Crystal	Symmetry	Case	Theory	Remark	Result
B1 calcium sulphide(2 1 0) surface	-	CaS-terminated, with CaS beneath, from the bulk band edges	r²SCAN	-	electron affinity χ 2.31 eV
In2S3	I41/amd	S on In's site, site 16h at 0 0.02 0.67, in the growth that favours it most	r²SCAN with HSE06 band edges	further charges may be stable	defect formation energy ΔHD,q (q = +1, EF = EV) 0.29 eV
antiperovskite SnCa3O(1 0 0) surface	#221	terminated by a half-occupied layer of Ca2O, with CaSn beneath	r²SCAN	The ionisation energy lies outside the usual range, so it may be wrong	outward relaxation of surface Ca atoms relative to the slab center -0.21 Å; outward relaxation of surface O atoms relative to the slab center -0.16 Å
barium palladium sulfide (BaPdS2)	#63	Pm at the Pd position, at the allowed chemical potentials that minimize its formation energy	r²SCAN+rVV10 with HSE06 band edges	further charges may be stable	formation energy for EF in the middle of the band gap 1.79 eV
TbAl4 intermetallic	#74	(0 1 1) slab, Al-terminated, with Tb beneath and, on the other side, Tb-terminated, with Al beneath	r²SCAN	-	mean surface excess energy per unit area 1.32 J m-2; mean tensile surface stress averaged over in-plane directions 0.1 N/m
zirconium aluminum carbide (Zr5Al3C)	#193	Al–Zr exchange defect, charge: 0	r²SCAN	-	total energy change on exchanging the positions of two nearby atoms 1.53 eV
Mg2SnSiP4	I-4	neutral Mg vacancy, site 2c at 0 0.5 0.25, Mg-rich	r²SCAN	-	unrelaxed E_form 4.49 eV; change in total magnetization 0.0 μ_B
EuPdCd intermetallic	#62	(1 0 0) slab, Eu-terminated, with Cd beneath	r²SCAN	-	E_surf 0.92 J m-2
Sr3MgTa2O9	P-3m1	-	r²SCAN	-	distance between the nearest tantalum and oxygen atoms 1.91 Å; distance between the nearest magnesium and oxygen atoms 2.04 Å; distance between the nearest strontium and oxygen atoms 2.82 Å
1T-lithium vanadium disulfide(0001) surface	-	terminated by a half-occupied layer of Li, with S beneath	r²SCAN	-	magnetization integrated within the sphere around each topmost V atom 1.62 μ_B
FePS	P21/c	-	r²SCAN	-	formation enthalpy -0.46 eV atom⁻¹
In0.875Mo0.125P	F-43m	random alloy	r²SCAN+rVV10	-	average indium–phosphorus nearest-neighbour (NN) separation 2.55 Å; average molybdenum–phosphorus nearest-neighbour (NN) separation 2.38 Å
magnesium orthoborate (Mg3(BO3)2)	#58	B self-interstitial	r²SCAN with HSE06 band edges	further charges may be stable	0–0 transition energy for hole capture starting from charge state 0 3.86 eV; structural relaxation energy after a defect of charge 0 captures a hole 1.23 eV; free-to-bound emission peak (radiative hole capture, initial q = 0) 2.62 eV; emission linewidth at 300 K for hole capture by the 0 charge state 0.94 eV
Cs2S2O6	P63mc	(10-10) surface, ending in Cs (out of CsS2) over O, 2 O, 2 S (out of CsS2) and 2 O, from the bulk band edges	r²SCAN	-	ionization energy 5.82 eV
α-aluminum oxide	-	O self-interstitial complexed with the O self-interstitial	HSE	-	binding energy (Fermi energy at mid-gap, positive = bound) 0.40 eV; binding energy (neutral defects, positive = bound) 0.40 eV
calcium platinum arsenide (CaPtAs)	#109	(1 0 1) slab, Ca-terminated, with Ca, Ca and As beneath and, on the other side, Ca-terminated, with Pt, As, Ca and Pt beneath	r²SCAN	-	mean surface excess energy per unit area 1.10 J m-2; mean tensile surface stress averaged over in-plane directions 0.6 N/m